Formula; Space group; Method; Result
CaAl₂C₂; No. 164; DFT (r2SCAN); "density 3.03 g/cm3; energy relative to the most stable decomposition products -90 meV/atom; cohesive energy 5.26 eV atom⁻¹"
Rh₂ZnGe; No. 225; DFT (r2SCAN); "density 10.60 g/cm3; energy relative to the most stable decomposition products 49 meV/atom; cohesive energy 4.58 eV atom⁻¹; DOS at E_F 0.35 per eV per atom"
ScAsO₃; No. 62; DFT (r2SCAN); "density 4.68 g/cm3; energy relative to the most stable decomposition products 80 meV/atom; cohesive energy 5.57 eV atom⁻¹"
ScHfO₃F; No. 14; r²SCAN+rVV10; "density 7.08 g/cm3; energy relative to the most stable decomposition products 2 meV/atom; cohesive energy 7.38 eV atom⁻¹"